First-principles data

Within DFT-PBE, K4NaAgCl6 [Cmmm] (remark: doubtful: the cell and its end members may not have kept one structure) is found to have a ΔH_mix relative to K2NaCl3 (I4/mmm) and K2AgCl3 (I4/mmm) of -1.071 meV per atom.